DFT results

r2SCAN+rVV10 predicts that monoclinic Fe1 Nb1 S3 [P21/m] has a density of 4.19 g/cm³, an energy above competing phases of 90 meV/atom, a cohesive energy of 5.10 eV/atom and a states at Fermi level of 0.07 per eV per atom.
r2SCAN+U gives monoclinic Co1 Ni1 O5 P1 [C2/c] a density of 4.50 g/cm³.
r2SCAN+U gives triclinic Ag2 Cl6 Co1 [P-1] a density of 3.71 g/cm³ and an energy above competing phases of 20 meV/atom.
PBE gives fluorite-type manganese difluoride a density of 4.32 g/cm³, an energy above competing phases of 70 meV/atom and a cohesive energy of 4.34 eV/atom. As measured, MnF2 (P42/mnm) has a density of 3.98 g/cm³ (given as specific gravity) and a cohesive energy of 4.44 eV per atom (heats of formation).
r2SCAN+rVV10 predicts that LaOI2 [C2/m] has a density of 5.58 g/cm³ and a cohesive energy of 4.79 eV/atom.
r2SCAN predicts that Na2MnH2O [R3m] has a density of 2.65 g/cm³, an energy above competing phases of 1 meV/atom and a cohesive energy of 3.00 eV/atom.
r2SCAN+rVV10 predicts that Sc2GeF8 [Imm2] has a density of 3.18 g/cm³, an energy above competing phases of 23 meV/atom and a cohesive energy of 5.48 eV/atom.
r2SCAN predicts that trigonal Ga3 Ge2 Ni3 Sn1 [P3m1] has a density of 7.66 g/cm³, an energy above competing phases of 51 meV/atom, a cohesive energy of 3.97 eV/atom and a states at Fermi level of 0.33 per eV per atom.
r2SCAN+rVV10 predicts that Mg2In2Se5 [C2] has a density of 4.46 g/cm³, an energy above competing phases of 34 meV/atom and a cohesive energy of 3.50 eV/atom.
r2SCAN+U predicts that triclinic Al1 Cr1 Li1 O7 V1 [P1] has a density of 3.43 g/cm³.
r2SCAN gives RbBa2F5 [C2/c] a density of 4.14 g/cm³, an energy above competing phases of 73 meV/atom and a cohesive energy of 4.93 eV/atom.
r2SCAN+rVV10 predicts that triclinic CuWO4 [P-1] has a density of 7.90 g/cm³, an energy above competing phases of -10 meV/atom and a cohesive energy of 5.82 eV/atom. Experimentally, it has a density of 7.5 g/cm³ (298 K).